Benchmark for fluorite-type CoSi2 (Fm-3m)

Density
- calculated, OFR2: 5.09 g/cm³
- calculated, PBE: 4.968 g/cm³
- calculated, revTPSS: 5.12 g/cm³
- calculated, r2SCAN: 5.092 g/cm³
- calculated, PBEsol: 5.099 g/cm³
- calculated, r²SCAN+rVV10: 5.12 g/cm³
- calculated, LDA: 5.177 g/cm³
- lab: 4.9 g/cm³ (cubic, 298 K)
- lab: 4.95 g/cm³ (cubic)

Lattice thermal conductivity at 300 K
- calculated, r2SCAN: 24 W/(m K)
- lab: 51 W/(m K) (thermal conductivity, ceramic, 350 K)